According to r2SCAN, the (100) surface of ZrTi3N (space group Pm-3m) has an adsorption energy E_ads of F at the r2SCAN level of -2.638 eV.

At the r2SCAN level, tetragonal Cr3B2 (0 0 1) (space group P4/mbm, no. 127) (slab: large) shows an adsorption energy E_ads of F at the r2SCAN level of -1.845 eV.

At the r2SCAN level, orthorhombic Ga2CoGd (1 0 0) (space group Cmcm, no. 63) shows an adsorption energy E_ads of F at the r2SCAN level of -2.67 eV.

According to r2SCAN, cubic Ni7Fe (1 1 1) (space group Fm-3m, no. 225) has an adsorption energy E_ads of F at the r2SCAN level of -0.748 eV.

According to r2SCAN, the (104) surface of Zr4AuIn3 (space group P4/mmm) has an adsorption energy E_ads of F at the r2SCAN level of -2.587 eV.

At the r2SCAN level, rhombohedral Sn2Co3Ti2 (11-20) (space group R3m, no. 160) (slab: large) shows an adsorption energy E_ads of F at the r2SCAN level of -2.161 eV.

According to r2SCAN, orthorhombic GaTi6Sb (0 0 1) (space group Amm2, no. 38) (slab: large) has an adsorption energy E_ads of F at the r2SCAN level of -2.751 eV.

According to r2SCAN, the (11-21) surface of LuAuAl (space group P-62m) has an adsorption energy E_ads of F at the r2SCAN level of -2.829 eV.

According to r2SCAN, the (10-10) surface of HfTa2 (space group P63/mmc) has an adsorption energy E_ads of F at the r2SCAN level of -3.006 eV.

At the r2SCAN level, the (102) surface of Co2MnAl (space group P4/mmm) (slab: large) shows an adsorption energy E_ads of F at the r2SCAN level of -1.463 eV.

At the r2SCAN level, the (001) surface of Zr2PdSb3 (space group P-4m2) shows an adsorption energy E_ads of F at the r2SCAN level of -0.993 eV.

At the r2SCAN level, orthorhombic PtTiSi (2 1 0) (space group Pnma, no. 62) shows an adsorption energy E_ads of F at the r2SCAN level of -1.745 eV.

At the r2SCAN level, tetragonal Pt4Ta11 (0 0 1) (space group P4_2/mnm, no. 136) shows an adsorption energy E_ads of F at the r2SCAN level of -2.307 eV.

At the r2SCAN level, the (1 0 0) facet of orthorhombic Ni2SiO4 (nickel orthosilicate) (space group Pnma, no. 62) shows an adsorption energy E_ads of F at the r2SCAN level of 0.386 eV.

At the r2SCAN level, W3GaAl3Ge2 (space group C2) shows an adsorption energy E_ads of F at the r2SCAN level of -1.589 eV.

At the r2SCAN level, monoclinic TiHf3N2 (space group Pm, no. 6) (slab: large) (remark: −3.07 eV on another face) shows an adsorption energy E_ads of F at the r2SCAN level of -3.524 eV.

According to r2SCAN, monoclinic Ni4Co3Hf2 (2 0 -1) (space group C2/m, no. 12) (slab: large) has an adsorption energy E_ads of F at the r2SCAN level of -2.731 eV.

According to r2SCAN, monoclinic AlCu11Y (space group C2/m, no. 12) (remark: −2.00 eV and −2.43 eV on other faces) has an adsorption energy E_ads of F at the r2SCAN level of -2.066 eV.

According to r2SCAN, the (10-110) surface of Ti5CN4 (space group R-3m) has an adsorption energy E_ads of F at the r2SCAN level of -1.794 eV.

According to r2SCAN, the (110) surface of TaW7 (space group Im-3m) has an adsorption energy E_ads of F at the r2SCAN level of -1.59 eV.

According to r2SCAN, rhombohedral WTiC2 (10-14) (space group R-3m, no. 166) (slab: large) has an adsorption energy E_ads of F at the r2SCAN level of -1.336 eV.

According to r2SCAN, tetragonal GaTaRh2 (1 1 2) (space group I4/mmm, no. 139) has an adsorption energy E_ads of F at the r2SCAN level of -1.959 eV.

At the r2SCAN level, orthorhombic PtTi3N (1 3 0) (space group Cmcm, no. 63) (slab: large) shows an adsorption energy E_ads of F at the r2SCAN level of -2.55 eV.

According to r2SCAN, orthorhombic CoMn2Ge (1 1 2) (space group Imm2, no. 44) has an adsorption energy E_ads of F at the r2SCAN level of -1.28 eV.

At the r2SCAN level, tetragonal Cu8Si (3 0 1) (space group I4/mmm, no. 139) shows an adsorption energy E_ads of F at the r2SCAN level of -0.795 eV.

According to r2SCAN, tetragonal Ru2TiHf (space group P4/mmm, no. 123) has an adsorption energy E_ads of F at the r2SCAN level of -2.20 eV.

According to r2SCAN, orthorhombic TiGeSi (0 1 0) (space group Cmcm, no. 63) has an adsorption energy E_ads of F at the r2SCAN level of -0.733 eV.

According to r2SCAN, the (001) surface of Ta5C4 (space group I4/m) (slab: large) has an adsorption energy E_ads of F at the r2SCAN level of -1.808 eV.

At the r2SCAN level, the (010) surface of FeCo6Al5 (space group Cmmm) shows an adsorption energy E_ads of F at the r2SCAN level of -0.978 eV.

According to r2SCAN, orthorhombic Cu4Ca3 (0 1 0) (space group Cmcm, no. 63) has an adsorption energy E_ads of F at the r2SCAN level of -3.012 eV.

According to r2SCAN, half-Heusler FeTiSb (1 1 0) (slab: large) has an adsorption energy E_ads of F at the r2SCAN level of -2.218 eV.

At the r2SCAN level, trigonal Hf6N (2-1-11) (space group P-31m, no. 162) shows an adsorption energy E_ads of F at the r2SCAN level of -3.101 eV.